Crystal; Symmetry; Functional; Magnetic moment [μB per atom]
MnTi3; Pm-3m, #221; DFT (PBEsol); 0.44